Calculated properties

[AM05] TaNbPd3 [Cmcm] (remark: doubtful: it includes the strain energy of another functional's geometry): E_form = -0.3 eV atom⁻¹
[DFT-PBEsol] YCaB2O6 [R-3]: E_form = -2.8 eV atom⁻¹
[DFT-PBEsol] AgCuCa10 [I4/mmm]: electronic DOS in a window of about ±0.4 eV centered on the Fermi energy = 1.040 states/eV per atom
[DFT-HSE06] Lu6As2PSb3 [C2/m]: calculated band gap = 0.0 eV
[DFT-r2SCAN] InSe (indium monoselenide) [Pnnm], on the lattice of InS: avg. NN distance r_NN = 2.599 Å, mean distance d_avg of the 3 nearest atoms from the Se site = 2.640 Å
[DFT-r2SCAN] SiSn [Pmma], +1.2% biaxial strain in the (001) plane: d_max from Si to its first coordination shell = 2.612 Å, strain perpendicular to the (001) plane = -0.967 %
[DFT-r2SCAN] Ga2In2PAs3 [P3m1]: minimum optical phonon frequency ω_min at the Γ point (imaginary modes negative) = 39.96 cm-1
[DFT-r2SCAN] Sr2Cr3As2O2 [I-4m2], at 8 GPa: magnetic moment = 0.3 μB/atom
[DFT-HSE06] BaCuZnIn [R3m]: E_form = -0.2 eV atom⁻¹
[HSE06+D3(BJ)] Zr4N4At3Br [Fmm2]: E_form = -1.7 eV atom⁻¹
[DFT-r2SCAN] otavite (cadmium carbonate), at 3 GPa: G_VRH = 37.81 GPa, Hill-averaged Young's modulus = 102.8 GPa, c11 = 217.6 GPa, c12 = 118.0 GPa, c13 = 97.14 GPa
[DFT-HSE06] Zn2RuY3 [P4/mmm]: calculated band gap = 0.0 eV